Computed values

ωB97M-V//ωB97X-D3(BJ) predicts that the gas-phase dissociation AlMe(OH) → Al(OH) + CH3 (remark: not checked against measurements) has a bond strength (BDE, 0 K) of 1.27 eV.
rev-vdW-DF2 predicts that the band of the symmetric C-H stretch of CH3 bonded to N (4 modes per cell) at the reacting site before the step O-Hf(C5H5)(NMe2)2* → O-HfH(C5H5)(NMe2)* + MeN=CH2 (earlier: HfCp(NMe2)3 binds at O-H and loses NMe2 as HNMe2) on α-cristobalite SiO2(101) with 4.9 single silanols per nm² (1.6 nm² cell) (remark: such values missed their lab check in r2SCAN+rVV10) has an intensity-weighted band center in the harmonic approximation of 2871 cm⁻¹.
transition-state theory on r2SCAN+rVV10 gives the reaction Si-CH3 + H2 → Si-H + CH4 of one molecule with one Si-CH3 bond in hydrogenated amorphous silicon carbonitride (a-SiCN:H, 39 at.% H, Si₃₆N₂₂C₂₈H₅₄ cell) (attack at the Si of one SiN2C2 unit, 1.85 Å bond picked for low final-state energy, leaving C attached to 3 H and 1 Si at 108°, 110° and 114° to this bond) (remark: not checked against measurements; the glass is a bond-switching model; other bonds change too; no tunnelling or back reaction) a pre-exponential factor including the ZPE term at 900 °C (log10 of the value in s⁻¹) of 10.2.
PBE0-D3(BJ) on r2SCAN+rVV10 geometries predicts that one He atom in hydrogenated amorphous silicon carbonitride (a-SiCN:H, 21 at.% H, Si₄₆N₃₂C₂₆H₂₈ cell) (at the bottleneck window of one cell, a ring made up of 9 Si, 5 C and 4 N, centered 1.21 Å from the nearest atom of the guest-free glass, shortest contact r(He···H) = 1.74 Å) (remark: not checked against measurements; the glass is a bond-switching model; bonds of the glass change) has an energy barrier for permeation from the gas phase to the highest saddle point on the most favourable path through the glass of 1.06 eV and an energy barrier for diffusion along the easiest path through the glass (highest point minus lowest-energy site) of 1.09 eV.
r²SCAN gives an In atom (bonded to 6 O; to 5 O without the defect; 3.82 Å from the defect) at interstitial H (charge -1; as H on metal; nearest metals In at 1.9 Å, In at 2.0 Å, Ga at 2.6 Å, In at 2.9 Å and Ga at 3.4 Å) in amorphous oxide of In and Ga in the atomic ratio 1:1 (remark: not checked against measurements; a learned potential made the glass; usually not the lowest form at this charge; includes a lasting rearrangement of the glass; without the cell's charged background, about 0.2 eV higher per unit of positive charge; with the core hole its sign may differ) an In 1s BE shift (initial state only) vs. mean In BE of the defect-free film of -0.03 eV and an initial-state contribution to the In 1s binding energy shift, referenced to the same atom with no defect present of 0.11 eV.
r2SCAN with HSE06 band edges + a polaron self-interaction correction predicts that H replacing O in tetragonal lead titanate [P4mm, tetragonal] (substitutional site 1b, coordination number 1 with Ti ligands, mean bond length at the site 1.76 Å) (remark: such peaks were too low in GaN; this method missed its lab check on levels) has a luminescence peak if a centre of charge 0 captures a hole radiatively of 1.85 eV.
GGA-PBEsol gives TiO₂:La (rutile, 2 La_Ti + 1 V_O in 12 f.u.) (most stable arrangement identified, P1 cell fully relaxed at 0 GPa) (remark: not checked against measurements; the rutile cell is probably only metastable; the rutile cell is partly reconstructed; the rutile cell can't hold a distortion that may lower it) a wavenumber of the lowest-lying optic mode at the Brillouin-zone centre (35-atom cell, no LO–TO splitting) of 54 cm⁻¹ and a maximum optical phonon frequency at Γ (35-atom cell, LO–TO splitting neglected) of 845 cm⁻¹.
r2SCAN+rVV10//rev-vdW-DF2 gives the reaction Ti(N(CH3)2)4(g) + Si2Cl6(g) + H2(g) → TiSi2(s) + 4 CH3NCH2(g) + 6 HCl(g) (remark: this method missed its lab check, putting depositions too far uphill) an electronic energy change of the reaction, ΔE of 10.17 eV, a ΔG_rxn (200 °C, each gas at 1 bar) of 4.66 eV, a ΔG_rxn (300 °C, each gas at 1 bar) of 3.66 eV and a ΔG_rxn (400 °C, each gas at 1 bar) of 2.66 eV.